DFT results

Calculations on the point defect C(B) in Cr23C6-type Fe23B6 (#225) (1 of 6 replaced) with GGA-PBEsol yield a lattice constant a of 10.43 Å, a mean distance from the doped site to its 8 nearest neighbours of 2.052 Å and a change in volume per atom of -0.538 %.